Crystal & Space group & System & Functional & Result \\
\hline
ZrTiO4 & C2 & +3% biaxial strain in the (001) plane, other dimensions held & DFT-r2SCAN & strain energy E_s 23.22 meV atom⁻¹; mean biaxial stress (tension positive) 8.720 GPa \\
wurtzite cadmium selenide & - & -1% uniaxial strain along [1-100] & BEEF-vdW & strain energy E_s 0.429 meV atom⁻¹; σ (uniaxial, tension positive) -0.370 GPa \\
Mo3S3Se2Te & P3m1 & +1.6% uniaxial strain along [1-100] & DFT (LDA) & strain energy E_s 2.634 meV atom⁻¹; σ (uniaxial, tension positive) 2.775 GPa \\
Cu2BaGeSe4 & I222 & -0.75% biaxial strain in the (001) plane & DFT-r2SCAN & strain energy E_s 0.656 meV atom⁻¹; mean biaxial stress (tension positive) -0.538 GPa \\
cobalt monosilicide & Immm & +3.38% shear strain between [010] and [001] & MACE-MPA-0 (machine-learned potential) & strain energy E_s 4.755 meV atom⁻¹; shear stress 4.021 GPa \\
Al3GaYN5 & Imm2 & +1.5% biaxial strain in the (100) plane & DFT-PBEsol & strain energy E_s 6.070 meV atom⁻¹; mean biaxial stress (tension positive) 5.361 GPa \\
AlLa3O & Pm-3m & +1.12% shear strain between [110] and [001] & PET-MAD-S 1.6 (machine-learned potential) & strain energy E_s 0.423 meV atom⁻¹; shear stress 0.465 GPa \\
2H-zinc(II) sulfide & - & -1% biaxial strain in the (10-10) plane & DFT-r2SCAN & strain energy E_s 1.841 meV atom⁻¹; mean biaxial stress (tension positive) -1.443 GPa \\